{"formula": "NbSi", "sg": "Pnma", "xc": "r2SCAN meta-GGA", "electronic DOS in a window of about ±0.2 eV centered on the Fermi energy [states/eV per atom]": 0.512}
{"formula": "Mg4IrNiIn2", "sg": "#187", "xc": "HSE12s", "atomic volume [Å³ per atom]": 18.8}
{"formula": "MnGa", "sg": "#63", "case": "strained +3.6% in shear between [100] and [010]", "xc": "TM", "magnetic moment per atom [Bohr magnetons per atom]": 1.52}
{"formula": "MoNbAl6", "sg": "#12", "xc": "DFT (PBEsol)", "magnetic moment per atom [Bohr magnetons per atom]": 0.05}
{"formula": "FeGaPb", "sg": "F-43m", "xc": "DFT-LDA", "remark": "not the ground state", "atomic volume [Å³ per atom]": 18.0}
{"formula": "CaZn3Te4", "sg": "Pm", "xc": "HSEsol+SOC", "calculated minimum direct energy gap [eV]": 1.561}
{"formula": "NaLuP2O6", "sg": "#146", "xc": "SevenNet-l3i5 (machine-learned potential)", "remark": "doubtful: it relaxed to a cell whose proportions differ from the given one's by over 8%", "C11 [GPa]": 60.38, "C12 [GPa]": 7.05, "C13 [GPa]": -1.71, "C33 [GPa]": 3.17, "C44 [GPa]": -1.19}
{"formula": "Sn3Si4Ge2C3", "sg": "#8", "xc": "SG4", "formation energy referenced to the R3m phases of SnGe2C and SnSi2C [meV per atom]": 36.67}
{"formula": "BaMg3La2", "sg": "#123", "xc": "HSE06 hybrid DFT", "atomic volume [Å³ per atom]": 34.7}
{"formula": "HfV2S3Se3", "sg": "P3m1", "case": "on the lattice of HfSn2S3Se3", "xc": "HSE06+D3(BJ)", "calculated VBM–CBM gap [eV]": 0.00}
{"formula": "ZrPd2Ga", "sg": "#194", "xc": "DFT-LDA", "atomic volume [Å³ per atom]": 16.3}
{"formula": "MgCu2PbTe4", "sg": "I-42m", "xc": "PET-OMat-S (machine-learned potential)", "remark": "without LO-TO splitting", "highest phonon wavenumber at q = 0 (without LO–TO splitting) [cm-1]": 261}
{"formula": "BaLaCu2Ge2", "sg": "P-3m1", "xc": "PET-OMat-S (machine-learned potential)", "atomic volume [Å³ per atom]": 24.4}
{"formula": "Cs2HgGeSe4", "sg": "#121", "xc": "B1WC", "calculated minimum direct energy gap [eV]": 2.595}
{"formula": "Ca2ThS4", "sg": "#65", "case": "-4.5% [001] uniaxial strain, lateral dimensions fixed", "xc": "HSE06+BSE", "BSE refractive index at 589 nm": 2.480}
{"formula": "NiAl7", "sg": "#12", "xc": "HISS+SOC", "electronic DOS in a window of about ±0.2 eV centered on the Fermi energy [states/eV per atom]": 0.277}